## tetragonal scheelite bismuth orthovanadate [I41/a, No. 88], ε_biax = +1.5% in the (110) plane
PBEsol results
strain energy per atom: 3.622 meV atom⁻¹
mean biaxial stress (tension positive): 3.020 GPa